* FeSi-type ruthenium monosilicide: PBEsol mean atomic volume 12.9 Å³ per atom
* thiospinel copper cobalt sulfide, at a pressure of 5 GPa: CHGNet 0.3.0 (machine-learned potential) (remark: without LO-TO splitting) highest-frequency Γ mode without LO–TO splitting 423 1/cm
* Nb2Se5 (#55), at a pressure of 2 GPa: revTPSS N(E) within ~0.4 eV of EF 0.238 states/eV per atom
* AlInScN3 (#8), (001) biaxial strain, ε = -3.6%: PBEsol lattice parameter along the a axis 17.14 Å, cell parameter along the b axis 3.252 Å, c 5.478 Å, calculated density 4.976 g/cm³, mean NN distance 1.973 Å, min. N–1NN distance 1.878 Å